DFT results

## Ti3CrTe6 (R-3, No. 148)
r²SCAN results
density: 6.090 g cm⁻³
mean distance to the closest neighbouring atom: 2.797 Å
cell length a: 6.753 Å
c lattice constant: 19.91 Å
mean distance between the chromium site and the 6 closest atoms: 2.804 Å